First-principles data

Within LAK on r²SCAN geometries, a Ga atom (bonded to 4 O; 3.74 Å from the defect) at an O vacancy holding two H (charge 0; as two H on metals; the missing O was bonded to 2 Ga and 1 Zn; nearest metals Ga at 1.9 Å, Zn at 2.1 Å, Ga at 2.2 Å, In at 3.4 Å and Ga at 3.7 Å) in a-InGaZnO4 (low density, 5.24 g/cc) (remark: such values missed their lab check; a learned potential made the glass; the sign means little, as η is near 1) is found to have a quadrupole coupling C_Q of ⁷¹Ga of 15.3 MHz.